Simulation summary

Q: What does r²SCAN+rVV10 give for ordered BaAs$_{0.5}$P$_{0.5}$ (Cm) (evaluated at temperature T = 300 K)?
A: The lattice thermal conductivity κ$_{L}$ of an individual 100 nm crystallite along the a axis is 2.3 W m⁻¹ K⁻¹, the intragrain lattice thermal conductivity along b for a grain size of 100 nm is 2.4 W m⁻¹ K⁻¹ and the phonon thermal conductivity in the c direction inside one 100 nm grain is 1.4 W m⁻¹ K⁻¹.